Calculated properties

low-density a-InGaZnO₄ model with ρ = 4.75 g·cm⁻³, Ga atom (bonded to 5 O; to 4 O without the defect; 3.26 Å from the defect) at an O vacancy (charge +2; the missing O was bonded to 2 In and 1 Zn; nearest metals In at 2.5 Å, Zn at 2.6 Å, In at 2.7 Å, Ga at 3.3 Å and Ga at 3.6 Å) by DFT (r2SCAN) (remark: such values missed their lab check; a learned potential made the glass; the structure isn't a minimum in HSE06; includes a lasting rearrangement of the glass) => quadrupole interaction constant C_Q of the ⁷¹Ga nucleus -10.3 MHz, EFG asymmetry parameter η 0.62
amorphous Ga2O3, Ga atom (bonded to 5 O at 1.87 to 1.96 Å) (the lower in coupling of 2 such), defect-free, quenched sample 3 by LAK on r2SCAN geometries (remark: such values missed their lab check; a learned potential made the glass) => quadrupole interaction constant C_Q of the ⁷¹Ga nucleus -11.6 MHz
amorphous In-Ga-Zn oxide (In:Ga:Zn = 2:2:1), Ga atom (bonded to 5 O at 1.90 to 2.06 Å), defect-free, quenched sample 3 by HSE06 on r2SCAN geometries (remark: such values missed their lab check; a learned potential made the glass) => quadrupole interaction constant C_Q of the ⁷¹Ga nucleus -10.2 MHz
In-Ga-O in the amorphous phase (In:Ga at. ratio 2:1), Ga atom (bonded to 4 O at 1.82 to 1.90 Å), quenched sample no. 2, free of defects by DFT (r2SCAN) (remark: such values missed their lab check; a learned potential made the glass) => quadrupole interaction constant C_Q of the ⁷¹Ga nucleus 16.6 MHz, EFG asymmetry parameter η 0.83